Simulation summary

Formula & System & Method & Remark & Isotropic Sn-119 hyperfine coupling of the atom with the most spin (charge state +1) [MHz] \\
\hline
substitutional Sn on an In site with added H near the amorphous HfO$_{2}$/amorphous In$_{2}$O$_{3}$ interface & 0.3 Å into the a-In$_{2}$O$_{3}$ from interface 1 & HSE06 & one site in one model; this method missed its lab check & -11494.7 \\